| Compound | Space group | Functional | Result |
|---|---|---|---|
| EuNpN3 | #74 | r2SCAN meta-GGA | average interband ε₂ between 800 and 2500 nm 5.0 |
| 3R-tantalum(IV) selenide | #160 | HSE06 hybrid DFT | largest sphere-integrated Ta moment magnitude 0.44 Bohr magnetons |
| Ca6NbO8 | #225 | r2SCAN meta-GGA | bulk modulus K 110 GPa |
| LaMg2 | #194 | r2SCAN meta-GGA | hyperbolic window width 0.00 eV; average interband ε₂ between 800 and 2500 nm 49 |
| SrCaCu(PO4)2 | P-1 | r2SCAN shifted to the HSE06 gap | energy at which direct absorption first reaches 1 per micrometre 4.22 eV; computed absorption onset relative to the band gap 0.00 eV; energy at which direct absorption first reaches 10 per micrometre 4.89 eV; absorption coefficient at 589 nm from direct transitions 0.00 per μm; maximum theoretical PV efficiency for a 0.5-micrometer-thick absorber (direct absorption only) 0.0 % |
| BaCoSbO5 | C2/c | HSE06 hybrid DFT | largest sphere-integrated Co moment magnitude 2.93 Bohr magnetons; largest sphere-integrated O moment magnitude 0.19 Bohr magnetons |
| CaSc3In4 | R-3m | r2SCAN meta-GGA | formation energy from the elements -0.49 eV per atom |
| LiRaVF6 | #5 | r2SCAN+U | total magnetic moment per atom 0.22 μB/atom |
| YAcCu2Ge2 | #164 | r2SCAN meta-GGA | average volume per atom 21.4 Å³ per atom |
| Cs2TlRuCl6 | Fm-3m | HSE06 hybrid DFT | computed minimum vertical gap between the valence and conduction bands 2.22 eV |
| Ti3Si | #63 | r2SCAN meta-GGA | total magnetic moment per atom 0.00 μB/atom |
| Cs2AgAlSb2 | #72 | r2SCAN+rVV10 | energy above the convex hull 22 meV per atom; cohesion energy 2.81 eV per atom; ρ_calc 5.31 g/cc; ΔE_f with SOC -0.464 eV per atom |